DFT results

According to r²SCAN+D3(BJ), VSTe [P-6m2] has a mass density of 5.499 g cm⁻³, an avg. NN distance rNN of 2.541 angstrom, a cell parameter a of 3.372 angstrom, a unit cell dimension c of 12.92 angstrom and an average V-site bond length (6 nearest neighbors) of 2.541 angstrom.
According to r2SCAN, BaCaZn [P4/nmm] has a ρph(300 K) in the ab plane of 48.26 micro-ohm cm, a phonon-limited resistivity along the c axis at room temperature of 64.74 micro-ohm cm, a dimensionless electron–phonon coupling λel-ph of 0.476 and an electron mean free path at room temperature of 4.252 nm.
At the PBEsol level, In₂NSb [R3m] shows a V/N of 23 A^3/atom.
According to EAM (force field), Ag₅Zr [Cmmm] has a lowest Γ-point phonon frequency excluding acoustic modes (imaginary reported as negative) of 95.17 cm⁻¹.
According to PBEsol, Rh₂Zr₂AsP [P-4m2] has an εs of 22.
According to PBEsol, BeCd3S2Se2 [R3m] has an elastic stiffness constant C13 of 44.10 GPa, an elastic stiffness constant C33 of 117.3 GPa, an elastic stiffness constant C44 of 16.04 GPa, a ν_VRH of 0.358, a vL (polycrystal) of 4.120 km s⁻¹ and a transverse elastic wave velocity in the polycrystal of 1.937 km s⁻¹.
At the HSE06 level, Al3P2As [Imm2] (+0.8% biaxial strain in the (001) plane) shows a computed minimum direct band gap of 2.319 eV.
According to r²SCAN+rVV10, HgGeS [P3m1] ((0001) in-plane biaxial strain of +2.4%, no out-of-plane cell relaxation) has an avg. NN distance rNN of 2.793 angstrom, a shortest Ge nearest-neighbour distance of 2.429 angstrom and a maximum first-shell bond length around germanium of 2.429 angstrom.